1. monoclinic (P21/c) ZrO2 with Ca on 3.12% of the cation sites and compensating vacancies on 1.56% of the O sites, clamped to the polar phase's (001) plane at +3% biaxial strain, in its own lowest orientation, one quasi-random Zr31CaO63 cell: r2SCAN+rVV10 (remark: not checked against measurements) mean static permittivity (at fixed strain) 19.9, static permittivity normal to the film (at fixed strain, with its long axis in the film's plane and its twofold axis in the film's plane) 21.7, mean optical permittivity 4.79, lowest principal static permittivity (at fixed strain) 16.9, middle principal static permittivity (at fixed strain) 21.0, highest principal static permittivity (at fixed strain) 21.8
2. Dy-doped m-HfO2 (P21/c), 12.5 cat% Dy, with 3.12% compensating O vacancies, stress-free, one quasi-random Hf28Dy4O62 cell: GGA-PBEsol mean static permittivity (at fixed strain) 18.1, lowest principal static permittivity (at fixed strain) 15.6, middle principal static permittivity (at fixed strain) 18.5, highest principal static permittivity (at fixed strain) 20.2
3. rutile TiO2, (111) film at -1% biaxial strain, space group C2/m, the ideal rutile cell's axes a ≤ b, single domain at 0 K and fixed strain: LDA (remark: the same calculation in r2SCAN+rVV10 missed its lab check; functionals disagree over twofold along one direction; undoped rutile TiO2 comes out much too soft) mean static permittivity 199, static permittivity normal to the film 286, static permittivity along a 172, static permittivity along b 172, static permittivity along c 254
4. La-doped m-HfO2 (P21/c), 12.5 cat% La, with 3.12% compensating O vacancies, stress-free, one quasi-random Hf28La4O62 cell: LDA mean static permittivity (at fixed strain) 18.4, lowest principal static permittivity (at fixed strain) 15.9, middle principal static permittivity (at fixed strain) 18.9, highest principal static permittivity (at fixed strain) 20.5
5. vacancy-compensated In-doped Pca2₁ ZrO2, In on 12.5% of cation sites and vacancies on 3.12% of O sites, stress-free, one quasi-random Zr28In4O62 cell: LDA mean static permittivity (at fixed strain) 25.0, static permittivity along the long axis a (at fixed strain) 21.0, static permittivity along b (at fixed strain) 24.8, static permittivity along the polar axis c (at fixed strain) 29.2
6. orthorhombic Pca2_1 Hf0.5Zr0.5O2 with Y and Ti on 12.5% and 6.25% of the cation sites and compensating V_O on 3.12% of the O sites, stress-free, one quasi-random Hf13Zr13Y4Ti2O62 cell: LDA (remark: the polar phase is strongly distorted) mean static permittivity (at fixed strain) 25.1, static permittivity along the long axis a (at fixed strain) 21.6, static permittivity along b (at fixed strain) 25.6, static permittivity along the polar axis c (at fixed strain) 28.0
7. ZrO2, tetragonal, S.G. P42/nmc, clamped to the polar phase's (011) plane at +1% biaxial strain, in its own lowest orientation: GGA-PBEsol (remark: the same calculation in r2SCAN+rVV10 missed its lab check; functionals disagree widely) mean static permittivity (at fixed strain) 86.5, static permittivity normal to the film (at fixed strain, with its fourfold axis in the film's plane) 66.0, lowest principal static permittivity (at fixed strain) 18.6, middle principal static permittivity (at fixed strain) 66.0, highest principal static permittivity (at fixed strain) 174.9
8. Yb-doped tetragonal (P42/nmc) ZrO2 with Yb on 18.8% of cation sites and compensating vacancies on 4.69% of O sites, stress-free, one quasi-random Zr26Yb6O61 cell: GGA-PBEsol (remark: the same calculation in r2SCAN+rVV10 missed its lab check; nearer to cubic than to tetragonal) mean static permittivity (at fixed strain) 35.4, lowest principal static permittivity (at fixed strain) 32.2, middle principal static permittivity (at fixed strain) 34.5, highest principal static permittivity (at fixed strain) 39.5